gas-phase DI process e⁻ + MoCl(CO)2 → 2e⁻ + MoCl(CO)⁺ + CO / PBE0-D3(BJ)//ωB97X-D3(BJ) (remark: not checked against measurements; a ground state's spin is unsure) / thermodynamic threshold (T = 0 K) 9.51 eV
amorphous InGaZnO4 of low density (5.24 g/cm³), O atom (bonded to 1 In and 2 Ga; 3.85 Å from the defect) at an O vacancy holding one H (charge +1; as H on metal; the missing O was bonded to 2 Ga and 2 Zn; nearest metals Ga at 1.8 Å, Ga at 1.9 Å, Zn at 2.6 Å, Zn at 3.3 Å and Zn at 3.6 Å) / HSE06 on r²SCAN geometries (remark: such values missed their lab check; a learned potential made the glass) / ¹⁷O quadrupolar coupling constant C_Q 5.31 MHz
the gas-phase reaction ZnMe(O2CH) → ZnHMe + CO2 / r²SCAN-D4//PBE0-D3(BJ) (remark: not checked against measurements) / reaction enthalpy change, ΔH_rxn (298 K) 69.1 kJ mol⁻¹
Si-decorated Σ3 (111)[1-10] STGB of BCC Mo, solute in place of Mo, solute density per area 5.82 nm⁻² / LAK + Landauer transport (remark: the same calculation in r2SCAN missed its lab check on pure metals' clean boundaries) / solute-induced increase in specific grain boundary resistance 0.904 fΩ m² / specific resistance 1.71 fΩ m² / mean reflection coefficient for electrons 66.5 % / area-normalised Landauer conductance, G/A 0.3893 ×10¹⁵ S/m²
oxidation of the Ge–Si bond in the SiGe cluster model GeH3-SiH3 by H2O2 in aqueous solution, 3 more waters included explicitly, 1 mol dm⁻³ etchant, oxidation proceeds stepwise / ωB97M-V/C-PCM//B3LYP-D4 (remark: this method missed its lab check; in ωB97M-V/SMD it lies below a neighboring minimum, so is no barrier from that side) / Gibbs energy change at 25 °C on going from the separated reactants to transition state 1 (Si-O formation accompanied by 2 H transfers) 108.7 kJ mol⁻¹
gaseous ZnMe(vinyl), name: methyl(vinyl)zinc / ωB97M-V without VV10//ωB97X-D3(BJ) / dipole moment 0.18 D
4H-carborundum, O_i–Cl_C, 4H polytype, charge 0, spin 1/2, on the quasi-cubic site of C, about Cs symmetry, nucleus: O with 3 Si at 1.68 to 1.99 Å, part of the defect, 3.91 Å from the atom with the most spin / r²SCAN on HSE06 geometries (remark: in a test radical the isotropic part was over 25% off the all-electron value) / ¹⁷O A_iso -2.33 MHz / anisotropic ¹⁷O hyperfine coupling constant b (A∥ = a + 2b) -0.18 MHz
the aqueous cleavage of the Si-C bond of Si(OH)2-CH2 in the ring Si(OH)2CH2(SiH2CH2)2 (a cluster model of SiC or SiCO) by F⁻, 3 further explicit waters, etchant at 1 mol/L, associative path / ωB97M-V/C-PCM//B3LYP-D4 (remark: this method missed its lab check; the change with temperature is unreliable) / log₁₀(k_TST/s⁻¹) per bond (80 °C, [etchant] = 1 M) -9.0
LaPd2Ge2 (space group I4/mmm), r2SCAN structure / PBEsol + Boltzmann transport with a constant mean free path (remark: not checked against measurements) / transverse orbital magnetoresistance ratio averaged over three axes for field times mean free path of 100 T nm 0.74 % / transverse orbital magnetoresistance ratio averaged over three axes for field times mean free path of 1000 T nm 21 % / three-axis-averaged longitudinal orbital magnetoresistance at Bλ = 100 T·nm 0.27 % / three-axis-averaged longitudinal orbital magnetoresistance at Bλ = 1000 T·nm 8.5 %
CHCHCHC* → CCHCHC* + H* on W(110) / r²SCAN+rVV10//rev-vdW-DF2 (remark: not checked against measurements) / ΔrE for separately adsorbed species -0.47 eV
GaN (gallium(III) nitride), Sn_Ga–O_N, charge 0, atom: Ga with 1 O at 1.91 Å and 3 N at 1.94 to 1.95 Å, 1.9 Å from the defect / DFT-r2SCAN / ground-state Bader charge of Ga 1.64 e / change in Ga Bader charge relative to the perfect crystal 0.03 e
gaseous GeBr⁻, triplet, anion of: bromogermylidyne radical / ωB97X-D3(BJ) / d(Ge–Br) 2.495 Å
dissociation of adsorbed SiHBr into SiH* and Br* on Si-terminated TaSi2(10-12) / rev-vdW-DF2 / length of the breaking Si-Br bond in the transition state 2.81 Å / imaginary frequency of the transition state (magnitude, rigid slab) 100 cm⁻¹ / net Bader charge of the adsorbate at the transition state -0.45 e / ZPVE correction to the forward barrier height -0.03 eV
HfO2:Lu (Pca2₁, 12.5% cation-site substitution, 3.12% of O sites vacant for charge balance), stress-free boundary conditions, one quasirandom Hf28Lu4O62 simulation cell, whole-cell polarization switching that swaps polar and spacer layers / r²SCAN+rVV10 (remark: not checked against measurements) / polarisation switching barrier 50.9 meV per formula unit / relative energy of the reversed state (initial state = 0, dopants not redistributed) 35.9 meV per formula unit / switched charge density along c divided by two (Ps) 45.0 μC/cm2
pristine W(110) compared to a-SiO2 with a surface OH density of 4.1 per nm², initial uptake of (cyclopentadienyl)tris(dimethylamido)hafnium after the inhibitor bis(dimethylamino)dimethylsilane (100 Pa; a layer with a one-molecule gap in each cell wherever it stays), precursor partial pressure 10 Pa / transition-state theory on r²SCAN+rVV10 (no better than guessing on published processes) (remark: this method missed its lab check on sticking probabilities; first steps on ideal surfaces, not a film's selectivity; one patch of a glass that a learned potential made; the slab has a lower form; this approach missed its lab check on selectivity; uptake on SiO2 may be too high; uptake on W(110) may be too high) / log10 of the ratio of the uptake rate on W(110) to that on SiO2 at 150 °C 0.1 / log10 of the ratio of the uptake rate on W(110) to that on SiO2 at 250 °C 0.8 / log10 of the ratio of the uptake rate on W(110) to that on SiO2 at 350 °C 1.7
alpha-aluminium oxide, H_i–Zn_Al, charge 0, C1 symmetry, atom: the defect's H, with 1 O as neighbours / DFT-r2SCAN / single-atom spring constant k_max along the stiffest direction with all other atoms clamped 35.5 eV/Å² / middle eigenvalue of the on-site force-constant matrix with all other atoms held fixed 5.95 eV/Å² / on-site IFC (softest axis, other atoms fixed) 3.53 eV/Å² / ΔZPE (H − D, harmonic approximation) 94 meV
gas-phase dissociative electron attachment e⁻ + SnH3Ph → SnH3 + Ph⁻ / PBE0-D3(BJ)//ωB97X-D3(BJ) (remark: not checked against measurements) / thermodynamic threshold (T = 0 K) 2.27 eV
T-phase (P42/nmc) Hf0.5Zr0.5O2 (101) film with 6 layers of metal ions and vacuum on both sides, indexed on a 3.6 × 3.6 × 5.2 Å cell, Hf and Zr in alternate planes, bare, doped with 2 Gd for Hf and 1 O vacancy per 45 Å² cell, dopants in the middle layers / r²SCAN+rVV10 (remark: not checked against measurements; the doped film is only metastable) / solution energy relative to bixbyite Gd2O3 and monoclinic HfO2 -0.230 eV per Gd / magnitude of the dopant-induced change in the vacuum potential step across the slab 0.48 eV
solid-phase Si2I6, 1 formula unit per primitive cell of the R-3 molecular crystal / rev-vdW-DF2 (remark: this method missed its lab check on differences between like compounds; this functional's sublimation energies depend on the pseudopotentials) / static energy of sublimation ΔE_sub, phonons and molecular vibrations excluded 119.0 kJ mol⁻¹ / subl. enthalpy (298 K) 114.1 kJ mol⁻¹ / E_coh (relative to isolated molecules at the in-crystal geometry) 119.9 kJ mol⁻¹ / negative of the intramolecular strain energy in the crystal -0.9 kJ mol⁻¹
TiI4 adsorbed on the Al-terminated (110) surface of γ-TiAl / detailed balance with unit sticking on rev-vdW-DF2 (remark: this method missed its lab check on binding energies; an adsorbed state has a lower form, perhaps behind a barrier) / log10 of the rate constant for desorption in s⁻¹ at 200 °C 7.0 / log10 of the rate constant for desorption in s⁻¹ at 300 °C 8.6 / log10 of the rate constant for desorption in s⁻¹ at 400 °C 9.7
low-density amorphous SiO2 network, one CO molecule, energetically preferred site in one glass model, centered 3.02 Å from the nearest atom of the unperturbed network, closest approach C–O at 3.00 Å / PBE0-D3(BJ) on r²SCAN+rVV10 geometries (remark: not checked against measurements; the glass is a bond-switching model) / insertion energy (from the gas phase, negative when bound) -0.30 eV
m-zirconium oxide, Mg_i defect / DFT-HSE06 / shortest Mg–O separation, defect charge +2 1.90 Å / shortest Mg–O separation, defect charge +1 1.92 Å / shortest Mg–O separation, defect charge 0 1.93 Å
MoSi2 (space group I4/mmm), off-center Cl on Mo's site / RPBE (remark: not checked against measurements) / defect formation energy relative to the lowest-energy Cl site at the Mo-rich limit where a native defect becomes spontaneous 5.85 eV / defect formation energy relative to the lowest-energy Cl site at the Si-rich limit where a native defect becomes spontaneous 0.00 eV / relative formation energy of Cl (most stable site = 0) at chemical potentials midway between the two limits 1.83 eV
bulk polar (Pca21) Hf0.5Zr0.5O2, ordered alloy, at +1% biaxial strain in its (111) plane / r²SCAN+rVV10 (remark: not checked against measurements) / computed band-gap energy 4.6 eV